First-principles data

Calculations on a N-on-C substitution complexed with a missing Si atom in 4H-SiC (P6<sub>3</sub>mc) (C_h–Si_k site pair, total magnetization 2 μ_B (q = -1) and 1 μ_B (q = -2)) with DD-r2SCAN yield a mass-weighted structural difference ΔQ = (Σ m<sub>i</sub> ΔR_i²)^½ between charge states -1 and -2 of 0.71 amu^½ Å and a peak atomic displacement for the -1/-2 charge-state pair of 0.06 Å.
With HISS, we obtain for substitutional Ga complexed with substitutional In in Ge (total magnetization (μB): 0 for q = 0, 1 for q = -1) (remark: the pair isn't bound at some charges) a mass-weighted structural difference ΔQ = (Σ m<sub>i</sub> ΔR_i²)^½ between charge states 0 and -1 of 2.64 amu^½ Å and a peak atomic displacement for the 0/-1 charge-state pair of 0.17 Å.
Calculations on substitutional As complexed with substitutional Pt in Si (total magnetization (μB): 0 for q = +1, 1 for q = 0) with DD-r2SCAN yield a mass-weighted structural difference ΔQ = (Σ m<sub>i</sub> ΔR_i²)^½ between charge states +1 and 0 of 1.58 amu^½ Å and a peak atomic displacement for the +1/0 charge-state pair of 0.10 Å.
Calculations on a Sn-on-Zr substitution in baddeleyite (ZrO<sub>2</sub>) (total magnetization (μB): 1 for q = -1, 0 for q = -2) with HISS (remark: one charge is never the lowest (negative U)) yield a mass-weighted structural difference ΔQ = (Σ m<sub>i</sub> ΔR_i²)^½ between charge states -1 and -2 of 2.04 amu^½ Å and a peak atomic displacement for the -1/-2 charge-state pair of 0.20 Å.
Calculations on a La-on-Hf substitution complexed with an interstitial Cu atom in monoclinic HfO<sub>2</sub> (spin magnetic moments of 0 and 1 μB in charge states 0 and -1, respectively, metastable in charge state 0) with DD-r2SCAN (remark: one charge is never the lowest (negative U)) yield a mass-weighted structural difference ΔQ = (Σ m<sub>i</sub> ΔR_i²)^½ between charge states 0 and -1 of 2.95 amu^½ Å and a peak atomic displacement for the 0/-1 charge-state pair of 0.22 Å.
Calculations on a Fe-on-La substitution in A-type La<sub>2</sub>O<sub>3</sub> (total magnetization (μB): 5 for q = +4, 4 for q = +3) with hybrid DFT (HSE06) (remark: the same atoms are lower as another defect; may be a broken-symmetry spin state) yield a mass-weighted structural difference ΔQ = (Σ m<sub>i</sub> ΔR_i²)^½ between charge states +4 and +3 of 3.08 amu^½ Å and a peak atomic displacement for the +4/+3 charge-state pair of 0.44 Å.
Calculations on a N-on-O substitution complexed with a missing Zn atom in ZnO (total magnetization (μB): 2 for q = -1, 1 for q = -2) with hybrid DFT (HSE06) (remark: one charge is never the lowest (negative U)) yield a mass-weighted structural difference ΔQ = (Σ m<sub>i</sub> ΔR_i²)^½ between charge states -1 and -2 of 2.55 amu^½ Å and a peak atomic displacement for the -1/-2 charge-state pair of 0.19 Å.
With DFT (r2SCAN), we obtain for a Pb-on-Al substitution in sapphire (Al<sub>2</sub>O<sub>3</sub>) (total magnetization (μB): 1 for q = 0, 0 for q = -1) a mass-weighted structural difference ΔQ = (Σ m<sub>i</sub> ΔR_i²)^½ between charge states 0 and -1 of 2.26 amu^½ Å and a peak atomic displacement for the 0/-1 charge-state pair of 0.13 Å.
Calculations on a B antisite on the N site in cubic BN (total magnetization (μB): 1 for q = +1, 2 for q = 0) with DFT (r2SCAN) (remark: the spin is unsure) yield a mass-weighted structural difference ΔQ = (Σ m<sub>i</sub> ΔR_i²)^½ between charge states +1 and 0 of 0.83 amu^½ Å and a peak atomic displacement for the +1/0 charge-state pair of 0.18 Å.
With DD-r2SCAN, we obtain for a C-on-O substitution in ordered Hf<sub>0.5</sub>Zr<sub>0.5</sub>O<sub>2</sub> (Pc) (O site, CN = 2 Hf + 2 Zr, ⟨d⟩ = 2.19 Å, M = 1 μB (q = -1) and 0 μB (q = -2)) (remark: one charge is never the lowest (negative U)) a mass-weighted structural difference ΔQ = (Σ m<sub>i</sub> ΔR_i²)^½ between charge states -1 and -2 of 2.62 amu^½ Å and a peak atomic displacement for the -1/-2 charge-state pair of 0.11 Å.
Calculations on a Zn-on-Al substitution complexed with a missing Al atom in AlN (total magnetization (μB): 2 for q = 0, 3 for q = -1) with HISS (remark: the spin is unsure; may be a broken-symmetry spin state) yield a mass-weighted structural difference ΔQ = (Σ m<sub>i</sub> ΔR_i²)^½ between charge states 0 and -1 of 1.26 amu^½ Å and a peak atomic displacement for the 0/-1 charge-state pair of 0.14 Å.
With HISS, we obtain for a P-on-Si substitution complexed with a missing Si atom in α-quartz SiO<sub>2</sub> (spin magnetic moments of 1 and 0 μB in charge states -2 and -3, respectively, metastable in charge state -2) (remark: one charge is never the lowest (negative U); an unsure charge correction) a mass-weighted structural difference ΔQ = (Σ m<sub>i</sub> ΔR_i²)^½ between charge states -2 and -3 of 3.88 amu^½ Å and a peak atomic displacement for the -2/-3 charge-state pair of 0.32 Å.
With hybrid DFT (HSE06), we obtain for interstitial H near the interface of SiO2 on the polar faces of GaN (1.5 Å into the amorphous SiO2 from interface 1, the Ga face, (0001), of GaN against SiO2, bonded to 1 O at charge +1, bonded to 1 Ga at charge -1) (remark: one site in one model; a metastable level; the H stays a proton, with its electrons on the stack's own atoms; this method missed its lab check; includes rebonding) a mass-weighted atomic displacement on charge capture or emission, ΔQ (0/-1) of 3.9 amu^½ Å.
With DD-r2SCAN, we obtain for Ni on Zn's site in ZnTe (F-43m) (net spin 2 μB at charge 0 and 1 μB at charge -1) a mass-weighted structural difference ΔQ = (Σ m<sub>i</sub> ΔR_i²)^½ between charge states 0 and -1 of 2.83 amu^½ Å and a peak atomic displacement for the 0/-1 charge-state pair of 0.12 Å.
With HISS, we obtain for an Au-on-Zn substitution in ZnSe (total magnetization (μB): 1 for q = 0, 0 for q = -1) a mass-weighted structural difference ΔQ = (Σ m<sub>i</sub> ΔR_i²)^½ between charge states 0 and -1 of 3.04 amu^½ Å and a peak atomic displacement for the 0/-1 charge-state pair of 0.12 Å.
Calculations on Fe on B's site in cubic BAs (F-43m) (net spin 5 μB at charge 0 and 4 μB at charge -1) with HISS (remark: the spin is unsure) yield a mass-weighted structural difference ΔQ = (Σ m<sub>i</sub> ΔR_i²)^½ between charge states 0 and -1 of 0.44 amu^½ Å and a peak atomic displacement for the 0/-1 charge-state pair of 0.02 Å.
Calculations on a Tc-on-Ti substitution in rutile (TiO<sub>2</sub>) (total magnetization (μB): 2 for q = +1, 3 for q = 0) with DD-r2SCAN (remark: depends on the cell's size) yield a mass-weighted structural difference ΔQ = (Σ m<sub>i</sub> ΔR_i²)^½ between charge states +1 and 0 of 3.31 amu^½ Å and a peak atomic displacement for the +1/0 charge-state pair of 0.14 Å.
Calculations on arsenic vacancy near the HfO<sub>2</sub>/GaAs(110) interface (5.0 Å from interface 1 toward the GaAs bulk, top (110) GaAs/HfO<sub>2</sub> boundary, bonds to 4 Ga) with hybrid DFT (HSE06) (remark: one site in one model; the defect moves or rebonds away from this site; this method missed its lab check; includes rebonding) yield a mass-weighted atomic displacement on charge capture or emission, ΔQ (-1/-3) of 22.4 amu^½ Å.
With hybrid DFT (HSE06), we obtain for W on In's site next to a vacancy of Ga in InGaZnO4 (P2/m) (with its cations ordered, on the In site with 6 O neighbours at a mean 2.19 Å, net spin 1 μB at charge +1 and 0 μB at charge 0, in a metastable form at charge +1) (remark: the same atoms are lower as another defect) a mass-weighted structural difference ΔQ = (Σ m<sub>i</sub> ΔR_i²)^½ between charge states +1 and 0 of 3.45 amu^½ Å and a peak atomic displacement for the +1/0 charge-state pair of 0.19 Å.
With HISS, we obtain for an Au-on-Si substitution in zinc-blende Si<sub>0.5</sub>Ge<sub>0.5</sub> (F-43m) (ordered-alloy cell, N↑ − N↓ equivalent to 0 μB with defect charge -1 and 1 μB with defect charge -2) (remark: the spin is unsure; the same atoms are lower as another defect) a mass-weighted structural difference ΔQ = (Σ m<sub>i</sub> ΔR_i²)^½ between charge states -1 and -2 of 2.01 amu^½ Å and a peak atomic displacement for the -1/-2 charge-state pair of 0.08 Å.
Calculations on a Zn-on-In substitution complexed with a missing In atom in c-In<sub>2</sub>O<sub>3</sub> (on In bonded to 6 O at 2.18 Å on average and In bonded to 6 O at 2.19 Å on average, magnetization 4 μB per cell at charge +2 and 3 μB per cell at charge +1) with HISS (remark: the same atoms are lower as another defect; the spin is unsure) yield a mass-weighted structural difference ΔQ = (Σ m<sub>i</sub> ΔR_i²)^½ between charge states +2 and +1 of 3.16 amu^½ Å and a peak atomic displacement for the +2/+1 charge-state pair of 0.18 Å.
With hybrid DFT (HSE06), we obtain for O_i near the a-Al<sub>2</sub>O<sub>3</sub>/a-InGaZn<sub>4</sub>O<sub>7</sub> interface (6.7 Å deep into amorphous InGaZn<sub>4</sub>O<sub>7</sub> (interface 1), Q = +2 bonded to 2 O, Q = -2 bonded to 1 Ga + 1 In + 2 Zn) (remark: one site in one model; the glass itself may hold the carrier; this method missed its lab check; includes rebonding) a mass-weighted atomic displacement on charge capture or emission, ΔQ (0/-2) of 19.4 amu^½ Å.
Calculations on interstitially incorporated O close to where an amorphous Al<sub>2</sub>O<sub>3</sub> film meets bixbyite-phase In<sub>2</sub>O<sub>3</sub>(001) (z = 5.0 Å into a-Al<sub>2</sub>O<sub>3</sub> (z = 0 at interface 1), bonding neighbors: q = 0, 2 Al + 1 O, and q = -2, 3 Al) with hybrid DFT (HSE06) (remark: one site in one model; a metastable level; its depth differs with its charge; this method missed its lab check; includes rebonding) yield a mass-weighted atomic displacement on charge capture or emission, ΔQ (0/-1) of 10.8 amu^½ Å.
Calculations on O interstitial in the interfacial region of Al<sub>2</sub>O<sub>3</sub> on As-terminated (001) In<sub>0.5</sub>Ga<sub>0.5</sub>As (0.2 Å into the In0.5Ga0.5As from interface 1, the upper As-terminated (001) face of In0.5Ga0.5As against Al2O3, bonded to 1 Al + 1 As at charge +2, bonded to 1 Al + 1 As at charge 0) with hybrid DFT (HSE06) (remark: one site in one model; one charge is only metastable; includes a wider rearrangement of the stack; this method missed its lab check; includes rebonding) yield a mass-weighted atomic displacement on charge capture or emission, ΔQ (+2/0) of 16.7 amu^½ Å.
Calculations on substitutional Se in diamond (C) (spin magnetic moments of 1 and 0 μB in charge states -1 and -2, respectively, metastable in charge state -1) with DFT (r2SCAN) yield a mass-weighted structural difference ΔQ = (Σ m<sub>i</sub> ΔR_i²)^½ between charge states -1 and -2 of 1.85 amu^½ Å and a peak atomic displacement for the -1/-2 charge-state pair of 0.28 Å.
Calculations on a Ge-on-Si substitution complexed with a Hf-on-Si substitution in beta-Si<sub>3</sub>N<sub>4</sub> (P6<sub>3</sub>/m) (spin magnetic moments of 1 and 0 μB in charge states -1 and -2, respectively, metastable in charge state -1) with DFT (r2SCAN) (remark: it has rearranged away from the named sites; one charge is never the lowest (negative U)) yield a mass-weighted structural difference ΔQ = (Σ m<sub>i</sub> ΔR_i²)^½ between charge states -1 and -2 of 15.43 amu^½ Å and a peak atomic displacement for the -1/-2 charge-state pair of 1.07 Å.
Calculations on interstitial H in zinc-blende GaP (F-43m) (net spin 0 μB at charge +1 and 1 μB at charge 0, in a metastable form at charge 0) with DD-r2SCAN (remark: one charge is never the lowest (negative U)) yield a mass-weighted structural difference ΔQ = (Σ m<sub>i</sub> ΔR_i²)^½ between charge states +1 and 0 of 2.24 amu^½ Å and a peak atomic displacement for the +1/0 charge-state pair of 0.20 Å.